Relaxed structures from a DFT study of the ligand transfer F* + SnCl4 → Cl* + SnFCl3, which hands Cl to a top Al atom (originally bonded to 2 O and 2 F) on fluorinated α-Al2O3(0001), with 10.2 F per nm²

They can include metastable forms and reference structures, such as a clean host or a free molecule. Learned potentials proposed many of the starting structures, and made any amorphous part.

A slab (Al56Cl4F28O70Sn), relaxed in r2SCAN+rVV10 with the first 42 atoms held:
159
Lattice="12.5758 0 0 -6.2879 10.891 0 0 0 30" pbc="T T F"
F 8.126 1.446 6.001
F 3.639 3.002 6.001
F -0.848 4.56 6
F 7.23 6.113 6.001
F 2.74 7.672 6
F -1.755 9.225 6
F 6.331 10.783 6
Al 0.031 0.167 7.603
Al 8.114 1.724 7.604
Al 3.624 3.28 7.603
Al -0.867 4.836 7.604
Al 7.217 6.391 7.604
Al 2.726 7.947 7.604
Al -1.766 9.503 7.603
F 8.436 0.029 8.319
F 3.944 1.584 8.319
F -0.547 3.14 8.318
F 7.538 4.697 8.318
F 3.046 6.253 8.318
F -1.445 7.808 8.318
F 6.639 9.364 8.318
O 11.106 0.622 8.385
O 1.325 1.072 8.357
O 6.614 2.178 8.385
O 9.409 2.628 8.357
O 2.123 3.734 8.385
O 4.918 4.184 8.357
O -2.368 5.29 8.385
O 0.427 5.74 8.357
O 5.716 6.846 8.385
O -4.065 7.295 8.357
O 1.225 8.402 8.385
O 4.02 8.852 8.357
O -3.267 9.957 8.384
O -0.472 10.407 8.357
Al 5.508 1.033 9.221
Al 1.017 2.589 9.221
Al 9.102 4.145 9.221
Al 4.61 5.701 9.221
Al 0.118 7.257 9.221
Al -4.372 8.813 9.221
Al 3.712 10.369 9.221
Al 2.663 0.47 9.542
Al 10.747 2.026 9.543
Al 6.256 3.582 9.544
Al 1.763 5.137 9.544
Al -2.727 6.693 9.542
Al 5.358 8.249 9.541
Al 0.865 9.805 9.543
O 4.29 0.111 10.469
O 6.813 0.527 10.49
O 9.611 0.9 10.469
O -0.202 1.666 10.47
O 2.322 2.082 10.489
O 5.12 2.456 10.47
O 7.884 3.218 10.469
O 10.407 3.634 10.488
O 0.626 4.011 10.47
O 3.39 4.777 10.469
O 5.913 5.194 10.484
O 8.713 5.566 10.463
O -1.1 6.334 10.467
O 1.424 6.748 10.487
O 4.22 7.123 10.466
O 6.981 7.893 10.46
O -3.066 8.308 10.484
O -0.271 8.679 10.468
O 2.492 9.446 10.468
O 5.016 9.862 10.488
O -4.762 10.237 10.466
Al 0.015 0.01 11.294
Al 8.101 1.565 11.297
Al 3.608 3.122 11.297
Al -0.888 4.679 11.3
Al 7.202 6.236 11.29
Al 2.708 7.788 11.292
Al -1.782 9.344 11.296
Al 5.377 1.031 11.822
Al 0.883 2.587 11.822
Al 8.969 4.143 11.824
Al 4.48 5.697 11.82
Al -0.02 7.252 11.824
Al -4.503 8.811 11.815
Al 3.581 10.366 11.82
O 11.154 0.516 12.63
O 6.663 2.073 12.638
O 2.171 3.624 12.633
O 7.447 4.803 12.629
O -2.308 5.177 12.618
O 5.763 6.737 12.627
O 8.284 7.163 12.626
O 1.271 8.292 12.626
O 3.797 8.707 12.647
O 6.561 9.476 12.646
O -3.219 9.853 12.629
O 8.357 0.141 12.651
O 1.103 0.931 12.654
O 3.866 1.695 12.656
O 9.188 2.487 12.662
O -0.626 3.249 12.663
O 4.696 4.041 12.652
O 0.207 5.596 12.652
O 2.967 6.361 12.651
O -1.532 7.914 12.656
O -0.694 10.265 12.65
Al 2.73 0.569 13.582
Al 10.814 2.128 13.588
Al 6.329 3.689 13.58
Al 1.83 5.236 13.579
Al -2.683 6.777 13.596
Al 5.43 8.343 13.57
Al 0.932 9.905 13.574
Al 12.461 0.004 13.886
Al 7.969 1.568 13.894
Al 3.479 3.118 13.891
Al -1.022 4.678 13.896
Al 7.087 6.225 13.882
Al 2.578 7.781 13.882
Al -1.917 9.335 13.888
O 6.866 0.421 14.737
O 2.369 1.977 14.741
O 5.968 5.091 14.733
F 8.671 5.696 14.663
O 1.474 6.643 14.735
O -3.023 8.204 14.739
O 5.07 9.748 14.726
F 9.54 0.988 14.803
O -0.426 1.515 14.768
F 5.043 2.567 14.813
O 7.667 3.087 14.779
O 10.454 3.54 14.762
F 0.552 4.123 14.812
O 3.173 4.633 14.764
O -1.312 6.193 14.769
F 4.143 7.236 14.806
O 6.765 7.741 14.756
F -0.346 8.797 14.8
O 2.268 9.294 14.755
F -4.84 10.345 14.809
O -2.217 10.855 14.766
Al 5.364 0.871 15.515
Al 0.865 2.43 15.513
Al 4.467 5.545 15.508
Al -0.025 7.108 15.511
Al -4.525 8.643 15.518
Al 3.57 10.18 15.505
Al 8.973 3.882 15.65
F 8.776 4.999 16.929
F 5.377 1.151 17.122
F 0.815 2.687 17.123
F 4.441 5.798 17.119
F -0.027 7.409 17.114
F -4.549 8.905 17.127
F 3.574 10.348 17.126
Cl 9.227 2.352 17.453
Sn 8.948 4.137 19.104
Cl -1.829 5.547 19.126
Cl 6.8 4.906 19.193
Cl 9.203 2.77 20.94

A slab (Al56Cl4F28O70Sn), relaxed in r2SCAN+rVV10 with the first 42 atoms held:
159
Lattice="12.5758 0 0 -6.2879 10.891 0 0 0 30" pbc="T T F"
F 8.126 1.446 6.001
F 3.639 3.002 6.001
F -0.848 4.56 6
F 7.23 6.113 6.001
F 2.74 7.672 6
F -1.755 9.225 6
F 6.331 10.783 6
Al 0.031 0.167 7.603
Al 8.114 1.724 7.604
Al 3.624 3.28 7.603
Al -0.867 4.836 7.604
Al 7.217 6.391 7.604
Al 2.726 7.947 7.604
Al -1.766 9.503 7.603
F 8.436 0.029 8.319
F 3.944 1.584 8.319
F -0.547 3.14 8.318
F 7.538 4.697 8.318
F 3.046 6.253 8.318
F -1.445 7.808 8.318
F 6.639 9.364 8.318
O 11.106 0.622 8.385
O 1.325 1.072 8.357
O 6.614 2.178 8.385
O 9.409 2.628 8.357
O 2.123 3.734 8.385
O 4.918 4.184 8.357
O -2.368 5.29 8.385
O 0.427 5.74 8.357
O 5.716 6.846 8.385
O -4.065 7.295 8.357
O 1.225 8.402 8.385
O 4.02 8.852 8.357
O -3.267 9.957 8.384
O -0.472 10.407 8.357
Al 5.508 1.033 9.221
Al 1.017 2.589 9.221
Al 9.102 4.145 9.221
Al 4.61 5.701 9.221
Al 0.118 7.257 9.221
Al -4.372 8.813 9.221
Al 3.712 10.369 9.221
Al 2.663 0.47 9.542
Al 10.746 2.025 9.543
Al 6.256 3.582 9.542
Al 1.765 5.138 9.541
Al -2.728 6.693 9.543
Al 5.358 8.249 9.542
Al 0.866 9.806 9.543
O 4.291 0.106 10.468
O 6.814 0.522 10.488
O 9.608 0.899 10.469
O -0.203 1.665 10.468
O 2.32 2.083 10.483
O 5.12 2.454 10.463
O 7.883 3.223 10.466
O 10.406 3.637 10.486
O 0.627 4.012 10.465
O 3.388 4.781 10.461
O 5.917 5.197 10.485
O 8.711 5.568 10.469
O -1.101 6.334 10.468
O 1.423 6.75 10.488
O 4.222 7.126 10.468
O 6.985 7.889 10.47
O -3.068 8.306 10.49
O -0.27 8.68 10.469
O 2.493 9.445 10.47
O 5.017 9.861 10.489
O -4.761 10.235 10.469
Al 0.015 0.01 11.295
Al 8.095 1.568 11.298
Al 3.609 3.125 11.29
Al -0.885 4.677 11.291
Al 7.201 6.232 11.299
Al 2.71 7.789 11.295
Al -1.78 9.345 11.297
Al 5.376 1.032 11.824
Al 0.887 2.585 11.818
Al 8.962 4.141 11.824
Al 4.48 5.7 11.816
Al -0.012 7.254 11.821
Al -4.504 8.81 11.822
Al 3.577 10.366 11.822
O 11.153 0.513 12.63
O 1.103 0.929 12.65
O 3.854 1.692 12.628
O 6.674 2.065 12.616
O 9.189 2.484 12.65
O -0.625 3.25 12.649
O 2.17 3.625 12.626
O 4.691 4.052 12.627
O -2.323 5.181 12.627
O 0.204 5.596 12.648
O 2.969 6.365 12.648
O 5.764 6.741 12.632
O 1.273 8.295 12.632
O -3.218 9.852 12.637
O 8.356 0.137 12.662
O 7.452 4.803 12.659
O 8.29 7.153 12.654
O -1.524 7.921 12.652
O 3.799 8.71 12.655
O 6.561 9.474 12.655
O -0.693 10.266 12.661
Al 2.736 0.579 13.578
Al 10.812 2.125 13.575
Al 6.3 3.666 13.597
Al 1.837 5.232 13.57
Al -2.661 6.794 13.576
Al 5.425 8.348 13.583
Al 0.933 9.907 13.588
Al 12.461 0.007 13.888
Al 7.96 1.566 13.893
Al 3.493 3.114 13.882
Al -1.015 4.669 13.882
Al 7.068 6.223 13.893
Al 2.582 7.783 13.888
Al -1.912 9.347 13.894
O 2.375 1.98 14.733
F 5.077 2.584 14.664
O 10.458 3.53 14.732
O 5.96 5.093 14.741
O 1.477 6.637 14.726
O -3.016 8.202 14.738
O 5.064 9.758 14.74
O 6.861 0.428 14.76
F 9.535 1.014 14.803
O -0.421 1.521 14.761
O 7.668 3.079 14.767
F 0.549 4.124 14.807
O 3.17 4.628 14.756
F 8.636 5.679 14.816
O -1.326 6.182 14.756
F 4.144 7.232 14.815
O 6.767 7.745 14.768
F -0.342 8.766 14.803
O 2.27 9.296 14.77
F -4.838 10.352 14.806
O -2.214 10.867 14.777
Al 0.872 2.431 15.508
Al 8.96 3.982 15.514
Al 4.457 5.527 15.52
Al -0.024 7.068 15.506
Al -4.517 8.662 15.51
Al 3.56 10.216 15.511
Al 5.38 0.77 15.649
F 5.186 1.884 16.931
F 0.841 2.679 17.12
F 8.97 4.223 17.127
F 4.431 5.767 17.132
F -0.019 7.233 17.127
F -4.505 8.961 17.114
F 3.509 10.503 17.116
Cl -0.655 10.125 17.446
Sn 5.352 1.012 19.105
Cl 7.158 2.412 19.139
Cl 3.211 1.798 19.196
Cl -0.698 10.518 20.93

A slab (Al56Cl4F28O70Sn), relaxed in r2SCAN+rVV10 with the first 42 atoms held:
159
Lattice="12.5758 0 0 -6.2879 10.891 0 0 0 30" pbc="T T F"
F 8.126 1.446 6.001
F 3.639 3.002 6.001
F -0.848 4.56 6
F 7.23 6.113 6.001
F 2.74 7.672 6
F -1.755 9.225 6
F 6.331 10.783 6
Al 0.031 0.167 7.603
Al 8.114 1.724 7.604
Al 3.624 3.28 7.603
Al -0.867 4.836 7.604
Al 7.217 6.391 7.604
Al 2.726 7.947 7.604
Al -1.766 9.503 7.603
F 8.436 0.029 8.319
F 3.944 1.584 8.319
F -0.547 3.14 8.318
F 7.538 4.697 8.318
F 3.046 6.253 8.318
F -1.445 7.808 8.318
F 6.639 9.364 8.318
O 11.106 0.622 8.385
O 1.325 1.072 8.357
O 6.614 2.178 8.385
O 9.409 2.628 8.357
O 2.123 3.734 8.385
O 4.918 4.184 8.357
O -2.368 5.29 8.385
O 0.427 5.74 8.357
O 5.716 6.846 8.385
O -4.065 7.295 8.357
O 1.225 8.402 8.385
O 4.02 8.852 8.357
O -3.267 9.957 8.384
O -0.472 10.407 8.357
Al 5.508 1.033 9.221
Al 1.017 2.589 9.221
Al 9.102 4.145 9.221
Al 4.61 5.701 9.221
Al 0.118 7.257 9.221
Al -4.372 8.813 9.221
Al 3.712 10.369 9.221
Al 2.663 0.47 9.543
Al 10.746 2.025 9.543
Al 6.256 3.582 9.543
Al 1.765 5.137 9.541
Al -2.728 6.693 9.543
Al 5.358 8.249 9.542
Al 0.866 9.806 9.542
O 4.29 0.107 10.468
O 6.814 0.522 10.487
O 9.609 0.899 10.47
O -0.203 1.665 10.47
O 2.32 2.083 10.486
O 5.119 2.455 10.463
O 7.884 3.223 10.466
O 10.407 3.636 10.486
O 0.627 4.012 10.466
O 3.388 4.781 10.462
O 5.916 5.196 10.485
O 8.711 5.567 10.468
O -1.101 6.333 10.467
O 1.423 6.75 10.488
O 4.22 7.125 10.468
O 6.984 7.89 10.469
O -3.068 8.306 10.489
O -0.27 8.679 10.468
O 2.493 9.445 10.469
O 5.017 9.861 10.489
O -4.761 10.235 10.47
Al 0.015 0.01 11.297
Al 8.095 1.567 11.297
Al 3.609 3.124 11.293
Al -0.885 4.676 11.292
Al 7.2 6.232 11.297
Al 2.709 7.79 11.295
Al -1.78 9.345 11.294
Al 5.377 1.033 11.825
Al 0.889 2.584 11.82
Al 8.961 4.139 11.824
Al 4.477 5.7 11.817
Al -0.013 7.253 11.819
Al -4.505 8.81 11.822
Al 3.577 10.367 11.822
O 11.154 0.512 12.634
O 3.858 1.69 12.633
O 6.677 2.07 12.612
O 2.171 3.625 12.629
O 4.691 4.052 12.628
O -2.323 5.179 12.626
O 0.205 5.596 12.649
O 5.761 6.74 12.631
O 8.287 7.152 12.65
O -1.527 7.918 12.647
O 1.271 8.295 12.63
O -3.219 9.851 12.637
O 8.357 0.138 12.659
O 1.104 0.927 12.654
O 9.192 2.485 12.652
O -0.623 3.249 12.652
O 7.45 4.802 12.659
O 2.966 6.365 12.651
O 3.796 8.711 12.654
O 6.56 9.473 12.657
O -0.696 10.267 12.658
Al 2.742 0.576 13.582
Al 10.815 2.125 13.578
Al 6.298 3.664 13.599
Al 1.836 5.232 13.575
Al -2.663 6.791 13.572
Al 5.422 8.347 13.582
Al 0.929 9.912 13.586
Al 12.463 0.005 13.892
Al 7.96 1.57 13.891
Al 3.499 3.112 13.887
Al -1.013 4.67 13.883
Al 7.065 6.222 13.889
Al 2.575 7.784 13.887
Al -1.914 9.341 13.889
O 6.859 0.441 14.747
O 2.378 1.977 14.73
F 5.083 2.586 14.671
O 10.46 3.532 14.735
O 5.959 5.094 14.742
O 1.471 6.639 14.735
O -3.018 8.195 14.734
O 5.064 9.756 14.743
F 9.534 1.012 14.811
O -0.42 1.521 14.766
O 7.672 3.084 14.767
F 0.551 4.123 14.81
O 3.171 4.629 14.759
F 8.635 5.684 14.809
O -1.327 6.184 14.753
F 4.141 7.236 14.808
O 6.763 7.741 14.765
F -0.342 8.776 14.787
O 2.265 9.297 14.766
F -4.842 10.344 14.818
O -2.215 10.849 14.787
Al 0.879 2.431 15.507
Al 8.961 3.992 15.51
Al 4.457 5.535 15.518
Al -0.035 7.088 15.502
Al -4.518 8.648 15.511
Al 3.557 10.21 15.504
Al 5.385 0.711 15.682
F -0.464 10.362 16.959
F 0.879 2.677 17.119
F 8.963 4.262 17.12
F 4.427 5.812 17.125
F -0.092 7.305 17.116
F -4.507 8.898 17.123
F 3.487 10.46 17.117
Cl 4.93 2.026 17.373
Cl 7.947 1.734 18.841
Sn 6.331 0.118 18.872
Cl 1.146 9.07 19.356
Cl 4.52 0.181 20.257
